DFT results

silver boride (AgB2) (P-6m2) by GGA-PBEsol → volume per atom 11.2 A^3/atom
sodium calcium lanthanum nitride (NaCaLaN2) (P3m1) by r²SCAN+rVV10, for one domain at 0 K → magnitude of the longitudinal piezoelectric coefficient d33 along c 13.6 pC/N
BiTe2O5F (P21) by r²SCAN+D4 → volume per atom 15.5 A^3/atom
sodium tin iodide (Na2SnI4) (C2/m) by r²SCAN → volume per atom 38.8 A^3/atom